Computed values

## Fe<sub>3</sub>SnGe<sub>2</sub> [P6/mmm, #191]
DFT-PBEsol results
bulk modulus K: 160 GPa

## PdCu<sub>47</sub>Ge<sub>6</sub> [P-6, #174]
DFT-r2SCAN results
formation energy per atom: 0.00 eV atom⁻¹

## Cs<sub>3</sub>TeF [Pm-3m, #221]
r2SCAN+rVV10 results
atomic volume: 38.5 A^3/atom

## clinoenstatite (MgSiO<sub>3</sub>) [P2<sub>1</sub>/c, #14]
a search for surface states (r2SCAN) results
remark: may differ on a face or cut of like energy
calculated combined extension of occupied and unoccupied surface states into the gap: 0.79 eV
calculated extent of occupied surface states into the band gap: 0.73 eV
calculated extension of empty surface states into the gap from the conduction band edge: 0.06 eV